Computed values

formula  symmetry  case  theory  remark  substitution energy E_sub [eV]
In2GaAsSb2  P3m1, trigonal  Sn(Sb) (next to 1 Ga and 3 In), 1/8 substitution  PBE  doubtful: it includes the strain energy of another functional's geometry  0.67